Simulation summary

We ran optB88-vdW on a Te_Hf center in tetragonal strontium hafnium oxide in I4/mcm (25% Te) (remark: doubtful: the cell's symmetry or starting geometry may have kept it from a lower structure) and found that its calculated widest DOS gap near the Fermi level EF is 2.535 eV and its calculated gap between the highest occupied and lowest unoccupied levels is 2.535 eV. As measured, undoped SrHfO3 (cubic perovskite, Pm-3m) has a band gap of 6.1 eV. When Ru1 Zr4 in I4/m is calculated with GGA-PBEsol, the electronic DOS in a window of about ±0.4 eV centered on the Fermi energy is 1.062 states/eV per atom. We ran r²SCAN+rVV10 on the (11-20) surface of TiCuAl in P-6m2 (6.3 Å film) and found that its E_surf is 2.20 J m⁻². When a neutral V_Ag center (site 2 of 2) in Ag2 Cu1 In1 S4 in I-4 (32-atom cell) is calculated with r²SCAN, the average outward relaxation of the first-neighbor shell around the defect is -0.105 Å and the largest displacement magnitude among host-lattice atoms is 0.107 Å. We ran GGA-PBEsol on Fr1 I3 Zn1 in Cmc21 and found that its compression modulus is 8 GPa. When a neutral Sr_Ca center (site 3 of 3) in Ag4 Ca3 Sr1 in Pmm2 (32-atom cell, from the pure elements) is calculated with r²SCAN, the energy of formation is 0.07 eV. When Ba3 Ca1 N2 Sb2 Zn2 in Pm is calculated with GGA-PBEsol (remark: doubtful: the gap is so narrow that the bands may be inverted), the hole effective mass (harmonic mean over directions) is 0.208 m₀. We ran optB88-vdW on Al1 Co1 Nb2 Ru1 in C2/c and found that its electronic DOS in a window of about ±0.4 eV centered on the Fermi energy is 0.900 states/eV per atom. When a neutral V_Sb center in Al5 As4 Sb1 in Cm (50-atom cell) is calculated with DFT-LDA (remark: doubtful: the moment doesn't fit the electron count, so bands are partly filled on this k-mesh), the total magnetization of the cell is 0.747 μB and the largest atomic spin magnetic moment is 0.041 μB. When Ag2 In1 Sn3 Zr2 in Fmmm is calculated with HSE, the compression modulus is 93 GPa. We ran HSE03+SOC on a (010)-oriented Pt2 Ti1 surface in Immm (11.3 Å film) and found that its electronic DOS in a window of about ±0.2 eV centered on the Fermi energy is 0.647 states/eV per atom. When Ag1 Au1 Co1 Y8 in Cm is calculated with MS-B86bl, the electronic DOS in a window of about ±0.4 eV centered on the Fermi energy is 0.898 states/eV per atom. When La9 Mg1 Sn2 in P4/mmm is calculated with HSE (remark: doubtful: the average over energy may be far from the value at the Fermi level itself, and can even change the other way), the electronic DOS in a window of about ±0.4 eV centered on the Fermi energy is 1.050 states/eV per atom. When a film with its surfaces parallel to the (110) planes of Au3 Sb1 Sn2 (about 13 Å thick (on the ordered crystal's own axes), with Si for the outermost Sn) is calculated with HSE, the calculated energy band gap is 0.00 eV. When a Ru_Ta center (6-fold site) in tantalum mononitride (TaN) in P-62m (1 in 18) is calculated with PET-OMat-S (machine-learned potential), the substitution energy E_sub is 3.92 eV. When a (110)-oriented Cl1 F3 Pd1 Rb2 surface in Amm2 (3.5 Å film) is calculated with GGA-PBEsol, the electron affinity is 2.93 eV. When F6 Hf1 Mn1 in R-3 is calculated with GGA-PBEsol, the min. optical phonon freq. at Γ (imag. as negative) is 17.47 1/cm. When a neutral V_Ti center (next to 2 C and 4 O) in C1 O5 Ti4 in P-1 (30-atom cell, from the pure elements) is calculated with WC (remark: doubtful: it includes the strain energy of another functional's geometry), the energy of formation is 4.49 eV. We ran r²SCAN on Lu substituting for Pt in PtCoO2 in R-3m (1 in 7) and found that its electronic DOS in a window of about ±0.4 eV centered on the Fermi energy is 0.230 states/eV per atom. When Li3AgLu4Te8 in P-3m1 is calculated with GGA-PBEsol, the formation enthalpy is -1.13 eV/atom. We ran HSE on a (100)-oriented Co1 Na2 O4 Sr1 surface in I-4 (8.5 Å film) and found that its electron affinity is 4.15 eV. When Al1 As4 Ga3 in P3m1 is calculated with HSE06@PBE, the calculated widest DOS gap near the Fermi level EF is 1.385 eV and the calculated gap between the highest occupied and lowest unoccupied levels is 1.385 eV. As measured, Ga0.75Al0.25As (alloy, F-43m) has a band gap of 1.81 eV (film, 300 K, direct, reflectivity). When a sheet of Zr3Se4Te2 in C2/m (2 layers) is calculated with MS1, the E_vac − E_VBM is 5.09 eV. When a neutral V_Rh center (site 2 of 3) in Ga3 La2 Rh4 Zn1 in P-4m2 (30-atom cell) is calculated with HSE, the electronic DOS in a window of about ±0.4 eV centered on the Fermi energy is 0.444 states/eV per atom.